Computed values

| formula | system | theory | remark | result |
|---|---|---|---|---|
| Ni(001) on rock salt-type KCl(001) | - | r2SCAN+rVV10 | - | equilibrium interfacial distance d0 2.52 Å |
| ScNiBi(110)/MgO(100) stack | - | r2SCAN+rVV10 | - | interface separation energy 0.67 J/m2; shortest nearest-neighbor distance across the interface 2.29 Å; dipole-induced potential shift at the interface 1.76 eV |
| Fm-3m ThGe(100) on P42/nmc ZrO2(100) | - | r2SCAN+rVV10 | this method failed a lab check: work of separation | interface separation energy 1.44 J/m2 |
| As in place of Ge at the interface of PdGe(001) on Ge(111) | 1.2×10¹⁴ per cm² | DFT-HSE06 | a coarse k-mesh; an idealized interface; the same calculation in r2SCAN failed its lab check | change in n-type Schottky barrier height (doped − undoped) 0.11 eV |
| Pnnm CrB4(101) on I41/a SrZnF4(001) | - | r2SCAN+rVV10 | - | shortest nearest-neighbor distance across the interface 1.47 Å; dipole-induced potential shift at the interface 0.73 eV |
| Fm-3m LuS(100) on F-43m VFeSb(100) | - | r2SCAN+rVV10 with HSE06 band edges | this method failed a lab check: a barrier's change between two metals on one substrate | electron barrier height 0.73 eV; hole barrier height 0.71 eV |
| LaInO3/SrZrO3 on LaInO3(001) | - | a dielectric-dependent hybrid + SOC | this method failed a lab check: barrier for electrons | conduction band offset of SrZrO3 with respect to LaInO3 0.493 eV |
| Fm-3m PtSn2(111) on P63/mmc Li3As(0001) | - | r2SCAN+rVV10 | - | shortest nearest-neighbor distance across the interface 2.63 Å; dipole-induced potential shift at the interface 2.49 eV |
| NbGe2 on O-terminated diamond(110) | - | r2SCAN with HSE06 band edges | this method failed its lab check | electron barrier height 3.97 eV; hole barrier height 1.33 eV |
| CuS2 on Si(111) | - | DFT-r2SCAN | - | specific interface energy γi -0.41 J/m2 |
| film of NbIr(110) on CaCd2Sb2(0001) | - | r2SCAN+rVV10 with HSE06 band edges | this method failed a lab check: a barrier's change between two metals on one substrate | electron barrier height 0.35 eV; hole barrier height 0.23 eV |
| interface between amorphous Sr0.8Hf0.2O1.2 and GaN | - | dielectric-dependent PBE0 | a learned potential made the glass | calculated Eg,ins 4.815 eV |